{"compound": "single Zn adatom at a triangular-microfacet step edge (B step) on the (111) face of Pd", "method": "transition-state theory on PBEsol", "remark": "the same calculation in r2SCAN+rVV10 missed its lab check on barriers; the program warned about an electronic state", "hopping rate per path along the step edge, at its foot, at 25 °C [s⁻¹]": 1.7e+07, "hopping rate per path along the step edge, at its foot, at 100 °C [s⁻¹]": 1.8e+08, "hopping rate per path along the step edge, at its foot, at 250 °C [s⁻¹]": 2.6e+09, "hopping rate per path along the step edge, at its foot, at 400 °C [s⁻¹]": 1.2e+10}
{"compound": "single Ni adatom at a triangular-microfacet step edge (B step) on the (0001) face of Ru", "method": "transition-state theory on r2SCAN+rVV10 with PBEsol's prefactor", "remark": "this method missed its lab check on barriers; the program warned about an electronic state; the slab's magnetism may be an artefact", "hopping rate per path along the step edge, at its foot, at 25 °C [s⁻¹]": 6200, "hopping rate per path along the step edge, at its foot, at 100 °C [s⁻¹]": 300000, "hopping rate per path along the step edge, at its foot, at 250 °C [s⁻¹]": 2.5e+07, "hopping rate per path along the step edge, at its foot, at 400 °C [s⁻¹]": 2.9e+08}
{"compound": "single Sb adatom at a close-packed step of Cu(100)", "method": "transition-state theory on r2SCAN+rVV10", "remark": "this method missed its lab check on barriers", "hopping rate per path along the step edge, at its foot, at 25 °C [s⁻¹]": 1.6e+07, "hopping rate per path along the step edge, at its foot, at 100 °C [s⁻¹]": 1.7e+08, "hopping rate per path along the step edge, at its foot, at 250 °C [s⁻¹]": 2.6e+09, "hopping rate per path along the step edge, at its foot, at 400 °C [s⁻¹]": 1.2e+10}
{"compound": "isolated Sb adatom on Os(0001) at an A step (square microfacet)", "method": "transition-state theory on RPBE with r2SCAN+rVV10's prefactor", "remark": "the same calculation in r2SCAN+rVV10 missed its lab check on barriers", "hopping rate per path along the step edge, at its foot, at 25 °C [s⁻¹]": 24, "hopping rate per path along the step edge, at its foot, at 100 °C [s⁻¹]": 4200, "hopping rate per path along the step edge, at its foot, at 250 °C [s⁻¹]": 1.5e+06, "hopping rate per path along the step edge, at its foot, at 400 °C [s⁻¹]": 3.9e+07}
{"compound": "a single Mo adatom at a B step (with a triangular microfacet) of Mg(0001)", "method": "transition-state theory on PBEsol with r2SCAN+rVV10's prefactor", "remark": "the same calculation in r2SCAN+rVV10 missed its lab check on barriers; the adatom is metastable, as it's lower once it enters or rearranges the surface; functionals disagree on its spin", "hopping rate per path along the step edge, at its foot, at 25 °C [s⁻¹]": 3.1e+09, "hopping rate per path along the step edge, at its foot, at 100 °C [s⁻¹]": 1.1e+10, "hopping rate per path along the step edge, at its foot, at 250 °C [s⁻¹]": 4.4e+10}
{"compound": "a single Co adatom at a B step (with a triangular microfacet) of Ti(0001)", "method": "transition-state theory on r2SCAN+rVV10 with PBEsol's prefactor", "remark": "this method missed its lab check on barriers; the prefactor is assumed, and may be tenfold off", "hopping rate per path along the step edge, at its foot, at 25 °C [s⁻¹]": 1.8e+09, "hopping rate per path along the step edge, at its foot, at 100 °C [s⁻¹]": 7.9e+09, "hopping rate per path along the step edge, at its foot, at 250 °C [s⁻¹]": 4.4e+10, "hopping rate per path along the step edge, at its foot, at 400 °C [s⁻¹]": 1.1e+11}
{"compound": "single Ru adatom at a triangular-microfacet step edge (B step) on the (0001) face of Re", "method": "transition-state theory on RPBE with r2SCAN+rVV10's prefactor", "remark": "the same calculation in r2SCAN+rVV10 missed its lab check on barriers", "hopping rate per path along the step edge, at its foot, at 25 °C [s⁻¹]": 9500, "hopping rate per path along the step edge, at its foot, at 100 °C [s⁻¹]": 430000, "hopping rate per path along the step edge, at its foot, at 250 °C [s⁻¹]": 3.2e+07, "hopping rate per path along the step edge, at its foot, at 400 °C [s⁻¹]": 3.6e+08}
{"compound": "a single Ag adatom at a B step (with a triangular microfacet) of Pt(111)", "method": "transition-state theory on PBEsol", "remark": "the same calculation in r2SCAN+rVV10 missed its lab check on barriers", "hopping rate per path along the step edge, at its foot, at 25 °C [s⁻¹]": 2.3e+06, "hopping rate per path along the step edge, at its foot, at 100 °C [s⁻¹]": 3.5e+07, "hopping rate per path along the step edge, at its foot, at 250 °C [s⁻¹]": 7.5e+08, "hopping rate per path along the step edge, at its foot, at 400 °C [s⁻¹]": 4.1e+09}